First-principles data

Ru/a-TiN/Ru junction with an approximately 15 Å film of melt-quenched TiN between hcp Ru(0001) slabs, the lowest in energy of 3 small samples, listed from the bottom up, close-packed rows parallel
functional: r2SCAN + Landauer transport
remark: this method missed its lab check on sharp joins of pure metals; a learned potential made the glass
specific resistance: 7.14 fΩ m²
mean electron reflection probability: 92.4 %
Landauer conductance per area: 0.1293 ×10¹⁵ S/m²

beta-Ga2O3 (C2/m, monoclinic), Se substitutional on O, threefold (two octahedral Ga neighbors) O site, neutral, 1e20 defects/cm³
functional: r2SCAN + T-matrix and Boltzmann transport
remark: this method missed its lab check; the longest shear waves are probably too slow
mean phonon-defect scattering rate from the force-constant change alone (1 THz): 0.13 ns⁻¹

w-AlN, C substitutional on Al, charge -1, Cs symmetry, atom: the defect's C, with 3 N and 2 Al as neighbours
functional: r²SCAN
single-atom (Einstein) wavenumber (stiffest axis, with all other atoms held): 711 cm-1
single-atom (Einstein) wavenumber (middle axis, with all other atoms held): 641 cm-1
single-atom (Einstein) wavenumber (softest axis, with all other atoms held): 594 cm-1

In in place of one Si atom 0.6 Å below the Co/Si-terminated CoSi(100) surface, In relaxes off the site
functional: rev-vdW-DF2
remark: this method missed its lab check on pure metals
segregation energy (from the like site 4.4 Å deep, negative if this site is favored): -1.45 eV

tetragonal NW2 (I41/amd, tetragonal), r2SCAN structure
functional: PBEsol + Boltzmann transport with a constant mean free path
remark: not checked against measurements; the lattice has imaginary phonons at 295 K in one or more functionals
transverse orbital magnetoresistance Δρ/ρ (averaged over three axes, with field times mean free path at 100 T nm): 1.2 %
transverse orbital magnetoresistance Δρ/ρ (averaged over three axes, with field times mean free path at 1000 T nm): 39 %
longitudinal orbital magnetoresistance Δρ/ρ (averaged over three axes, with field times mean free path at 100 T nm): 0.55 %
longitudinal orbital magnetoresistance Δρ/ρ (averaged over three axes, with field times mean free path at 1000 T nm): 16 %

gaseous Al(MeCp), name: (methylcyclopentadienyl)aluminium
functional: ωB97M-V without VV10//ωB97X-D3(BJ)
remark: not checked against measurements
mean static electronic polarizability: 15.5 Å³

the gas-phase dissociation TiFCl3 → TiCl3 + F
functional: r2SCAN-D4//ωB97X-D3(BJ)
remark: not checked against measurements
bond dissociation energy at 0 K: 5.77 eV

slab model of the orthorhombic Pca21 ZrO2 (001) surface (free-standing, 6 cation layers), polar axis c, in-plane lattice relaxed, with areas as cut, with 1 × (OH⁻ added on the positive face and H⁺ added on the negative face) per 27 Å² cell
functional: r2SCAN+rVV10
remark: not checked against measurements
mean bond length of O bound to 2 cations (at the polarization's negative face): 2.01 Å
mean Bader charge of O bound to 2 cations (at the polarization's negative face): -1.24 e
mean bond length of O bound to 3 cations (at the polarization's negative face): 2.17 Å
mean Bader charge of O bound to 3 cations (at the polarization's negative face): -1.35 e
mean bond length of OH bound to 2 cations (at the polarization's negative face): 2.20 Å
mean Bader charge of OH bound to 2 cations (at the polarization's negative face): -0.69 e

8-formula-unit perovskite CaTiO3 cell containing 1 N and 1 F in place of O atoms, lowest arrangement found, stress-free, space group P1
functional: r2SCAN+rVV10
remark: not checked against measurements
calculated band gap: 2.6 eV

hydroxylated monoclinic HfO2(001), with 7.6 bridging OH per nm²
functional: PBEsol ΔSCF on r2SCAN+rVV10 geometries
remark: its lab check passed, but had no case like this
core-level O 1s binding energy (interior line, about 5 Å deep, from the vacuum level, calibrated to one measured line): 535.40 eV

an O vacancy near the interface of amorphous HfO2 on amorphous InGa3Zn2O8, 5.5 Å into the amorphous HfO2 from interface 2, at a site bonded to 4 Hf
functional: r²SCAN
remark: one site in one model; shallow levels aren't counted; a nearby site is lower; a lower state of another sort isn't counted; a lower structure may be missing
stable charge across the gap of amorphous InGa3Zn2O8: 2 e

hexagonal Zr (P63/mmc, hexagonal), C_i at the I2 fault lying in the (0001) plane
functional: r²SCAN
distance from C to its nearest atom (on the lowest site in the fault): 2.258 Å
distance from C to its nearest atom (far from the fault): 2.267 Å
relaxation volume (far from the fault): 7.5 Å³

gaseous GeCl3(NHtBu), name: (tert-butylamino)trichlorogermane
functional: B2GP-PLYP-D3(BJ)//ωB97X-D3(BJ)
remark: not checked against measurements; the ion is at best metastable
adiabatic ionization energy: 8.79 eV

aluminum replacing hafnium paired with a vacancy of oxygen at the 180-degree domain wall on (100) in polar orthorhombic (Pca21) HfO2, with the tetragonal pattern reversed and the polar layers in register, charge +1, defect at (0, 0, 0) and (0.25, -0.25, -0.25) of the non-polar parent's cell, 3-fold O site, one defect per 51 Å² of wall
functional: LDA on r2SCAN+rVV10 geometries
remark: not checked against measurements; the defect partly reverses its neighbours; the defect changes its form as the wall passes; uncorrected for its images' field, which can attract the wall
size of its energy difference between the two domains: 0.581 eV

gas-phase dissociative electron attachment e⁻ + AlH3(OMe2) → AlH3⁻ + Me2O
functional: ωB97M-V//ωB97X-D3(BJ)
remark: not checked against measurements
thermochemical threshold energy at 0 K: 0.71 eV

a-Si:H with 10 at.% H (H12Si108 model), one H2 molecule, at one cell's bottleneck, in a ring of 7 Si atoms, centred 1.97 Å from the nearest atom of the undisturbed glass, closest contact H to Si 1.94 Å
functional: transition-state theory on r2SCAN+rVV10
remark: not checked against measurements; a learned potential made the glass; for the intact gas, which may also react with the glass; uncertain by an order of magnitude or more; a real film may be far more permeable
log10 of the permeability in mol/(m s Pa) (that cell's, dilute gas, 25 °C): -41.4
log10 of the permeability in mol/(m s Pa) (that cell's, dilute gas, 200 °C): -31.0
log10 of the permeability in mol/(m s Pa) (that cell's, dilute gas, 400 °C): -25.7